Simulation summary

GeLi2O6Te in No. 146, fixed Li2ZrTeO6 cell; DFT (PBE); lowest ω_opt(Γ) (< 0 if imaginary) 163.6 1/cm
HfO5W in No. 6; PET-MAD-S 1.6 (machine-learned potential); lowest ω_opt(Γ) (< 0 if imaginary) -136.9 1/cm
N2NbTi in No. 25; MACE-MPA-0 (machine-learned potential); lowest ω_opt(Γ) (< 0 if imaginary) 179.1 1/cm
antiperovskite NSbSr3; r2SCAN meta-GGA; lowest ω_opt(Γ) (< 0 if imaginary) 78.38 1/cm
Co3PdSi8 in No. 65; SevenNet-l3i5 (machine-learned potential); lowest ω_opt(Γ) (< 0 if imaginary) 32.90 1/cm
ZnSiO3 in R32; SevenNet-l3i5 (machine-learned potential); lowest ω_opt(Γ) (< 0 if imaginary) 70.89 1/cm
AlB3N2P2 in R3m; MACE-MPA-0 (machine-learned potential); lowest ω_opt(Γ) (< 0 if imaginary) 133.2 1/cm
WC-type tantalum(III) nitride; PET-OMat-S (machine-learned potential); lowest ω_opt(Γ) (< 0 if imaginary) 499.1 1/cm
hafnium(IV) telluride, nanosheet; PW91; lowest ω_opt(Γ) (< 0 if imaginary) 87.00 1/cm
ordered AlSe0.5S0.5 in No. 187; PET-OMat-S+D3(BJ) (machine-learned potential); lowest ω_opt(Γ) (< 0 if imaginary) 25.80 1/cm
rock-salt sodium fluoride, ε_[110] = -2%, uniaxial; vdW-DF-cx; lowest ω_opt(Γ) (< 0 if imaginary) 236.1 1/cm
wurtzite magnesium telluride in No. 186, ε_biax = +1.5% in the (0001) plane, all other strains zero; DFT (PBE); lowest ω_opt(Γ) (< 0 if imaginary) 41.45 1/cm
Li3Mg in No. 225; PBE+D3 (remark: doubtful); lowest ω_opt(Γ) (< 0 if imaginary) 116.2 1/cm
L12 Ni3Pt in Pm-3m; DFT (PBEsol); lowest ω_opt(Γ) (< 0 if imaginary) 159.3 1/cm
Al4SSe2Te in No. 156; PET-MAD-S 1.6+D3(BJ) (machine-learned potential); lowest ω_opt(Γ) (< 0 if imaginary) 21.18 1/cm
galena (PbS) in Fm-3m, +1% biaxial strain in the (001) plane, other dimensions held; DFT-LDA; lowest ω_opt(Γ) (< 0 if imaginary) 25.81 1/cm
CoMnPd3Pt3 in No. 115; PET-OMat-S (machine-learned potential); lowest ω_opt(Γ) (< 0 if imaginary) 80.18 1/cm
Mn2O6TiZr in No. 146; MACE-MPA-0 (machine-learned potential); lowest ω_opt(Γ) (< 0 if imaginary) 130.8 1/cm
SnGeGaSb3Te8 in Pm; PET-OMat-S (machine-learned potential); lowest ω_opt(Γ) (< 0 if imaginary) 15.82 1/cm
GeSi2 in No. 119, -0.5% (001) biaxial strain; DFT-LDA; lowest ω_opt(Γ) (< 0 if imaginary) 93.61 1/cm
alpha-rhombohedral elemental boron, ε_[1-100] = +1.5%, uniaxial; CHGNet 0.3.0 (machine-learned potential); lowest ω_opt(Γ) (< 0 if imaginary) 250.7 1/cm
GeO6WZn2 in No. 146; SevenNet-l3i5 (machine-learned potential); lowest ω_opt(Γ) (< 0 if imaginary) 51.90 1/cm
Li2NbO6Sb in No. 148; DFT (PBE); lowest ω_opt(Γ) (< 0 if imaginary) 112.0 1/cm
1T-platinum disulphide, fixed PtSe2 cell; rev-vdW-DF2; lowest ω_opt(Γ) (< 0 if imaginary) 245.7 1/cm
Ba2LaSbO6 in R-3, +2% biaxial strain in the (0001) plane, other dimensions held; r2SCAN meta-GGA; lowest ω_opt(Γ) (< 0 if imaginary) 56.10 1/cm
TiSnS4 in P-3m1, +1.6% biaxial strain in the (0001) plane, other dimensions held; SevenNet-0+D3(BJ) (machine-learned potential); lowest ω_opt(Γ) (< 0 if imaginary) 30.41 1/cm
silver aluminum ditelluride in No. 164, +3% (0001) biaxial strain; PET-OMat-S (machine-learned potential); lowest ω_opt(Γ) (< 0 if imaginary) 45.72 1/cm
theophrastite (H2NiO2), ε_biax = +1.5% in the (0001) plane, all other strains zero; rev-vdW-DF2; lowest ω_opt(Γ) (< 0 if imaginary) 305.0 1/cm
alpha-lithium metaaluminate, ε_biax = +1% in the (0001) plane, all other strains zero; PET-OMat-S (machine-learned potential); lowest ω_opt(Γ) (< 0 if imaginary) 215.9 1/cm
BHf4NW2 in No. 164; MACE-MPA-0 (machine-learned potential); lowest ω_opt(Γ) (< 0 if imaginary) 26.24 1/cm
AgCu3Pt in No. 8; EAM (force field); lowest ω_opt(Γ) (< 0 if imaginary) 84.88 1/cm
rock-salt indium mononitride in No. 225, ε_[001] = +0.8%, uniaxial; MACE-MPA-0 (machine-learned potential); lowest ω_opt(Γ) (< 0 if imaginary) 174.0 1/cm